Computed values

Q: What does MACE-MPA-0 (machine-learned potential) give for Hf6NbCr2In3 in Cmmm, #65?
A: The shear modulus (Hill average) is 45.30 GPa, the Young's modulus (Hill average) is 120.2 GPa, the highest zone-centre vibration of the computed cell is 193.8 cm⁻¹, the energy of mixing from Hf2CrIn and Hf2NbIn in the P4/mmm structure is 31.11 meV/atom, the Poisson's ratio (Hill average) is 0.327 and the longitudinal speed of sound in a polycrystal is 3.954 km/s.

Q: What does LDA give for CaCdF2Cl2 in P2/m, #10?
A: The mean electron effective mass is 0.46 m_e.

Q: What does MACE-MPA-0 (machine-learned potential) give for ZrNbCO in P4/mmm?
A: The elastic constant C44 is 49.90 GPa, the Poisson's ratio (Hill average) is 0.361, the longitudinal speed of sound in a polycrystal is 7.446 km/s, the transverse speed of sound in a polycrystal is 3.473 km/s and the elastic Debye temperature is 512.5 K.

Task: estimate the r2SCAN-L result for ordered AlP0.75Sb0.25 in R3m, #160.
Answer: formation energy -0.56 eV/atom

Q: What does GGA-PBEsol give for ScAlSi2O7 in C2?
A: The mean electron effective mass is 1.47 m_e.

Task: estimate the r2SCAN+rVV10 result for ordered Sn0.4Ge0.6Se0.2Te0.8 in R3m, #160.
Answer: mean electron effective mass 0.30 m_e

Q: What does HSE03 give for Pd2AgAl in P4/mmm, #123?
A: The density of states within about 0.2 eV of the Fermi level is 0.254 states/eV per atom and the mean Fermi velocity is 10.21 10⁵ m/s.

Task: estimate the HSE result for MgCd2Se3 in P-3m1, #164.
Answer: calculated smallest direct gap 1.682 eV

Q: What does WC give for Hf2CrRh in P4/mmm, #123?
A: The net magnetic moment is 0.25 μB/atom.

Task: estimate the SCAN result for K2NaAuF6 in Fm-3m, #225 (remark: doubtful: a missing or small moment may come from starting with too little spin, or none).
Answer: density of states within about 0.2 eV of the Fermi level 0.917 states/eV per atom

Task: estimate the HSE result for Hf3FeAl4 in P4/mmm, #123 (remark: without LO-TO splitting).
Answer: highest zone-center phonon frequency 426 cm-1

Q: What does HSE give for ordered K0.5Na0.5AlSi in P4mm, #99 (remark: doubtful: it includes the strain energy of another functional's geometry)?
A: The formation energy is -0.10 eV/atom.